Calculations on hexagonal intermetallic MgAg₃Zn₃ (P6₃/m) with r2SCAN yield a K0 of 92 GPa.
With r2SCAN, we obtain for monoclinic cobalt selenide CoSe₂ (C2/m) a K0 of 98 GPa.